a shorted capacitor of polar (Pca21) Hf0.5Zr0.5O2 (001) between Si-ended CoSi2(001) electrodes, 8 cation planes thick, ordered alloy, fluorite-type CoSi2 strained to fit the film, abrupt single-domain model, polarization counted from cubic fluorite, with 1/2 F added for each outermost cation at its top interface, polarized toward the top interface, at the interface that the polarization points away from
functional: r2SCAN+rVV10
remark: not checked against measurements; the electrode is strained by up to 5.1%
film–electrode spacing, measured from the outermost cations to the first electrode plane: 2.85 Å
intralayer buckling of the electrode's 1st layer: 0.10 Å
electrode Bader charge (half nearest the interface): 4.01 e/nm²
average Bader charge of the film's outermost O atoms: -1.50 e
z(outermost O) − z(outermost cations) in the film (z pointing outward): 1.22 Å